Computed values

At the transition-state theory on PBEsol level, a single Ti adatom on Pt(111) under 3% of biaxial tension (remark: not checked against measurements) shows a rate per path of hopping in the easiest direction (25 °C) of 1.2e+06 s⁻¹, a rate per path of hopping in the easiest direction (100 °C) of 2.5e+07 s⁻¹, a rate per path of hopping in the easiest direction (250 °C) of 8e+08 s⁻¹ and a rate per path of hopping in the easiest direction (400 °C) of 5.5e+09 s⁻¹. According to transition-state theory on RPBE with PBEsol's prefactor, Re/Rh(111) (single adatom) (remark: the same calculation in r2SCAN+rVV10 missed its lab check on barriers) has a rate per path of hopping in the easiest direction (25 °C) of 95000 s⁻¹, a rate per path of hopping in the easiest direction (100 °C) of 3.1e+06 s⁻¹, a rate per path of hopping in the easiest direction (250 °C) of 1.6e+08 s⁻¹ and a rate per path of hopping in the easiest direction (400 °C) of 1.5e+09 s⁻¹. At the transition-state theory on r2SCAN+rVV10 level, a single Ni adatom on Ta(100) (remark: this method missed its lab check on barriers) shows a rate per path of hopping in the easiest direction (25 °C) of 1.1e-10 s⁻¹, a rate per path of hopping in the easiest direction (100 °C) of 3.6e-06 s⁻¹, a rate per path of hopping in the easiest direction (250 °C) of 0.52 s⁻¹ and a rate per path of hopping in the easiest direction (400 °C) of 370 s⁻¹. According to transition-state theory on r2SCAN+rVV10, an isolated Al adatom on strained Ag(111) (in-plane ε$_{xx}$ = ε$_{yy}$ = −3%) (remark: not checked against measurements; only a scale, as the barrier is under 3 kT) has a rate per path of hopping in the easiest direction (25 °C) of 2.6e+11 s⁻¹, a rate per path of hopping in the easiest direction (100 °C) of 4.1e+11 s⁻¹, a rate per path of hopping in the easiest direction (250 °C) of 6.9e+11 s⁻¹ and a rate per path of hopping in the easiest direction (400 °C) of 9.1e+11 s⁻¹. At the transition-state theory on PBEsol with r2SCAN+rVV10's prefactor level, a single Na_ad on Si(111) with all top-layer Si atoms singly Cl-terminated (remark: the same calculation in r2SCAN+rVV10 missed its lab check on barriers) shows a rate per path of hopping in the easiest direction (25 °C) of 1.4e+10 s⁻¹, a rate per path of hopping in the easiest direction (100 °C) of 4.4e+10 s⁻¹ and a rate per path of hopping in the easiest direction (250 °C) of 1.6e+11 s⁻¹. According to transition-state theory on rev-vdW-DF2 with r2SCAN+rVV10's prefactor, one adsorbed Ge atom on the bare (110) surface of InP (remark: the same calculation in r2SCAN+rVV10 missed its lab check on barriers; a lower route may have been missed) has a rate per path of hopping in the easiest direction (25 °C) of 1.4e+06 s⁻¹, a rate per path of hopping in the easiest direction (100 °C) of 2.6e+07 s⁻¹, a rate per path of hopping in the easiest direction (250 °C) of 7.3e+08 s⁻¹ and a rate per path of hopping in the easiest direction (400 °C) of 4.6e+09 s⁻¹. At the transition-state theory on PBEsol with r2SCAN+rVV10's prefactor level, one adsorbed Si atom on the bare (100) surface of MgO (remark: the same calculation in r2SCAN+rVV10 missed its lab check on barriers; assumes that the spin changes freely along the path) shows a rate per path of hopping in the easiest direction (25 °C) of 2.7 s⁻¹, a rate per path of hopping in the easiest direction (100 °C) of 670 s⁻¹, a rate per path of hopping in the easiest direction (250 °C) of 350000 s⁻¹ and a rate per path of hopping in the easiest direction (400 °C) of 1.1e+07 s⁻¹. At the transition-state theory on r2SCAN+rVV10 level, In_1 on monolayer MoTe$_2$ (remark: this method missed its lab check on barriers; only a scale, as the barrier is under 3 kT) shows a rate per path of hopping in the easiest direction (400 °C) of 1.2e+11 s⁻¹. At the transition-state theory on r2SCAN+rVV10 with rev-vdW-DF2's prefactor level, one sodium atom adsorbed on the bare (001) face of β-phase Mo$_2$N (remark: this method missed its lab check on barriers; the slab's magnetism may be an artefact) shows a rate per path of hopping in the easiest direction (25 °C) of 9.9e+09 s⁻¹, a rate per path of hopping in the easiest direction (100 °C) of 2.9e+10 s⁻¹ and a rate per path of hopping in the easiest direction (250 °C) of 9.8e+10 s⁻¹. According to transition-state theory on RPBE with r2SCAN+rVV10's prefactor, a single Mg adatom on Os(0001) (remark: the same calculation in r2SCAN+rVV10 missed its lab check on barriers) has a rate per path of hopping in the easiest direction (25 °C) of 8.7e+10 s⁻¹. According to transition-state theory on PBEsol with r2SCAN+rVV10's prefactor, a single adsorbed tungsten atom on (111)-oriented gold strained 3% in biaxial tension (remark: not checked against measurements; the adatom is metastable, as it's lower once it enters or rearranges the surface) has a rate per path of hopping in the easiest direction (25 °C) of 1.8e+07 s⁻¹, a rate per path of hopping in the easiest direction (100 °C) of 2.1e+08 s⁻¹, a rate per path of hopping in the easiest direction (250 °C) of 3.3e+09 s⁻¹ and a rate per path of hopping in the easiest direction (400 °C) of 1.5e+10 s⁻¹. According to transition-state theory on HSE06//r2SCAN+rVV10 with r2SCAN+rVV10's prefactor, Nb on 1L 1T-HfS$_2$ (one adsorbed atom) (remark: the same calculation in r2SCAN+rVV10 missed its lab check on barriers; may depend on the cell and k-mesh) has a rate per path of hopping in the easiest direction (25 °C) of 2.7e-11 s⁻¹, a rate per path of hopping in the easiest direction (100 °C) of 1.3e-06 s⁻¹, a rate per path of hopping in the easiest direction (250 °C) of 0.29 s⁻¹ and a rate per path of hopping in the easiest direction (400 °C) of 270 s⁻¹.